DFT results

| Compound | Functional | Calculated VBM–CBM gap [eV] | observed |
|---|---|---|---|
| hexagonal CdS | GGA-PBE | 1.11 | band gap = 2.4 eV (bulk) |